- O vacancy with added F near the amorphous La2O3/amorphous HfO2 interface, 0.5 Å into the amorphous HfO2 from interface 1: HSE06 (remark: one site in one model; not checked against measurements) E_b(F) referenced to F interstitial 5.8 Å inside a-HfO2, bound > 0, E_F = E_C of a-La2O3 -0.93 eV